DFT results

DFT-PBE gives TaNbP2 (space group P-6m2) a density ρ of 8.729 g/cc, a mean nearest-neighbour distance of 2.543 Å, a length of lattice vector a of 3.324 Å, a lattice parameter c of 13.35 Å and a mean distance d_avg of the 6 nearest atoms from the P site of 2.543 Å.

DFT-PBEsol predicts that ordered Ta0.75Nb0.25Ni2 (space group P3m1) has a density ρ of 12.28 g/cc, a mean nearest-neighbour distance of 2.471 Å, a length of lattice vector a of 4.736 Å, a lattice parameter c of 7.697 Å and a mean distance d_avg of the 6 nearest atoms from the Ni site of 2.369 Å.

DFT-PBE gives BiRuO3 (space group R3m) a density ρ of 8.848 g/cc, a mean nearest-neighbour distance of 2.067 Å, a length of lattice vector a of 5.781 Å, a lattice parameter c of 6.964 Å and a mean distance d_avg of the 6 nearest atoms from the Ru site of 2.052 Å.

DFT-PBEsol predicts that Sc2BN3 (space group Immm) has a density ρ of 4.139 g/cc, a mean nearest-neighbour distance of 1.961 Å, a length of lattice vector a of 2.872 Å, a cell length b of 4.597 Å, a lattice parameter c of 8.676 Å and a mean distance d_avg of the 6 nearest atoms from the B site of 2.013 Å.